Simulation summary

MgSnS₂ (P4/nmm)
functional: DFT-LDA
effective mass of electrons: 0.57 m_0

W₂MoO₉ (Cmmm), ε_biax = +3% in the (001) plane
functional: DFT (PBEsol)
remark: doubtful: the gap is so narrow that the bands may be inverted
effective mass of electrons: 0.23 m_0

AlBN₂ (P3m1)
functional: DFT (PBEsol)
effective mass of electrons: 0.49 m_0

Ta₃VO₁₀ (Pm)
functional: DFT (PBE)
remark: doubtful
effective mass of electrons: 1.63 m_0

BaMgF₂I₂ (Cm)
functional: DFT (PBE)
effective mass of electrons: 0.53 m_0

monoclinic nickel diphosphide, ε_biax = -1.6% in the (100) plane
functional: DFT (PBEsol)
effective mass of electrons: 0.11 m_0

AlSc3O6 (R3)
functional: DFT (PBEsol)
effective mass of electrons: 2.34 m_0

InAlO3 (Cm)
functional: SCAN
effective mass of electrons: 0.29 m_0